Computed values

compound; space group; functional; result
Sr2C2S; R-3m; HSE06; calculated least direct gap 4.26 eV
MoTcP2; #31; r2SCAN; formation energy -0.59 eV/atom